Cu-Au-In compound CuAu9In2 (space group P4/mmm, No. 123) by r2SCAN → occupation n_5p per In atom 2.4, EF-referenced center of mass of the occupied In 5p partial DOS -4.34 eV
ZnSn3(P2O7)2 (space group P21/c, No. 14) by r2SCAN → occupation n_3d per Zn atom 9.9, centre of gravity of the occupied Zn 3d states with respect to the top of the valence band -6.37 eV, occupation n_5s per Sn atom 1.6, centre of gravity of the occupied Sn 5s states with respect to the top of the valence band -4.42 eV, occupation n_5p per Sn atom 1.1, centre of gravity of the occupied Sn 5p states with respect to the top of the valence band -4.50 eV
Na2Pb(CO3)2 (space group R-3, No. 148) by r2SCAN → occupation n_6s per Pb atom 1.9, centre of gravity of the occupied Pb 6s states with respect to the top of the valence band -5.35 eV, occupation n_6p per Pb atom 0.8, centre of gravity of the occupied Pb 6p states with respect to the top of the valence band -4.18 eV, occupation n_2p per C atom 1.4, centre of gravity of the occupied C 2p states with respect to the top of the valence band -6.05 eV
K3OBr (space group Pm-3m, No. 221) by r2SCAN+rVV10 → occupation n_3p per K atom 6.0, centre of gravity of the occupied K 3p states with respect to the top of the valence band -14.03 eV, occupation n_2p per O atom 5.4, centre of gravity of the occupied O 2p states with respect to the top of the valence band -0.52 eV, occupation n_4p per Br atom 5.7, centre of gravity of the occupied Br 4p states with respect to the top of the valence band -4.15 eV
Cs2SeBr4 (space group I4/mmm, No. 139) by r2SCAN+rVV10 → occupation n_5p per Cs atom 6.0, centre of gravity of the occupied Cs 5p states with respect to the top of the valence band -7.26 eV, occupation n_4p per Se atom 3.8, centre of gravity of the occupied Se 4p states with respect to the top of the valence band -2.70 eV, occupation n_4p per Br atom 5.5, centre of gravity of the occupied Br 4p states with respect to the top of the valence band -1.89 eV
Zr2MoRu5B2 (zirconium molybdenum ruthenium boride) (space group P4/mbm, No. 127) by r2SCAN → occupation n_4d per Zr atom 2.8, EF-referenced center of mass of the occupied Zr 4d partial DOS -2.96 eV, occupation n_4d per Mo atom 5.0, EF-referenced center of mass of the occupied Mo 4d partial DOS -3.44 eV, occupation n_4d per Ru atom 7.2, EF-referenced center of mass of the occupied Ru 4d partial DOS -3.11 eV
Zn2InO2(PO4) (space group C2/c, No. 15) by r2SCAN → occupation n_3d per Zn atom 9.9, centre of gravity of the occupied Zn 3d states with respect to the top of the valence band -4.05 eV, occupation n_5s per In atom 0.6, centre of gravity of the occupied In 5s states with respect to the top of the valence band -5.21 eV, occupation n_5p per In atom 0.7, centre of gravity of the occupied In 5p states with respect to the top of the valence band -4.28 eV
Zn3(PO4)2·4H2O (space group P-1) by r2SCAN → occupation n_3d per Zn atom 9.9, centre of gravity of the occupied Zn 3d states with respect to the top of the valence band -3.83 eV, occupation n_1s per H atom 0.4, centre of gravity of the occupied H 1s states with respect to the top of the valence band -7.09 eV, occupation n_3p per P atom 1.0, centre of gravity of the occupied P 3p states with respect to the top of the valence band -4.96 eV
RbBaInBr6 (rubidium barium indium bromide) (space group P-31c, No. 163) by r2SCAN+rVV10 → occupation n_4p per Rb atom 6.0, centre of gravity of the occupied Rb 4p states with respect to the top of the valence band -8.95 eV, occupation n_5p per Ba atom 6.0, centre of gravity of the occupied Ba 5p states with respect to the top of the valence band -11.15 eV, occupation n_5s per In atom 0.9, centre of gravity of the occupied In 5s states with respect to the top of the valence band -5.33 eV
alpha-ThSi2-type strontium disilicide by r2SCAN → occupation n_3p per Si atom 3.2, EF-referenced center of mass of the occupied Si 3p partial DOS -3.22 eV
MgHfAu4 (space group C2/m) by r2SCAN → occupation n_5d per Hf atom 3.2, EF-referenced center of mass of the occupied Hf 5d partial DOS -3.17 eV, occupation n_5d per Au atom 9.7, EF-referenced center of mass of the occupied Au 5d partial DOS -4.97 eV
Ba-Mg-Ag compound BaMg3Ag2 (space group C2/m, No. 12) by r2SCAN → occupation n_5p per Ba atom 6.0, EF-referenced center of mass of the occupied Ba 5p partial DOS -14.18 eV, occupation n_4d per Ag atom 9.9, EF-referenced center of mass of the occupied Ag 4d partial DOS -5.19 eV
Ni-Pt-Sn compound NiPt2Sn4 (space group R-3m, No. 166) by r2SCAN → occupation n_3d per Ni atom 8.9, EF-referenced center of mass of the occupied Ni 3d partial DOS -1.79 eV, occupation n_5d per Pt atom 9.0, EF-referenced center of mass of the occupied Pt 5d partial DOS -3.98 eV, occupation n_5s per Sn atom 1.5, EF-referenced center of mass of the occupied Sn 5s partial DOS -7.60 eV
Ca-Mn-Ir compound Ca2MnIr2 (space group C2/c, No. 15) by r2SCAN → occupation n_3d per Mn atom 5.6, EF-referenced center of mass of the occupied Mn 3d partial DOS -2.98 eV, occupation n_5d per Ir atom 8.5, EF-referenced center of mass of the occupied Ir 5d partial DOS -2.45 eV
Ca3BiTe4 (calcium bismuth telluride) (space group I4/mmm, No. 139) by r2SCAN+rVV10 → occupation n_6s per Bi atom 2.0, EF-referenced center of mass of the occupied Bi 6s partial DOS -11.69 eV, occupation n_6p per Bi atom 2.9, occupation n_5s per Te atom 1.8, EF-referenced center of mass of the occupied Te 5s partial DOS -12.05 eV, occupation n_5p per Te atom 5.1
SrBi2O(BO3)2 (space group P63/m, No. 176) by r2SCAN+rVV10 → occupation n_6s per Bi atom 1.8, centre of gravity of the occupied Bi 6s states with respect to the top of the valence band -8.35 eV, occupation n_6p per Bi atom 1.3, centre of gravity of the occupied Bi 6p states with respect to the top of the valence band -3.64 eV, occupation n_2p per B atom 1.0, centre of gravity of the occupied B 2p states with respect to the top of the valence band -4.58 eV